DFT results

[DFT (PBE)] (0001)-oriented hexagonal Pt2 Sn3 surface in P6₃/mmc, 6.5 Å thin film (remark: doubtful: it includes the strain energy of another functional's geometry): surface energy = 0.69 J m-2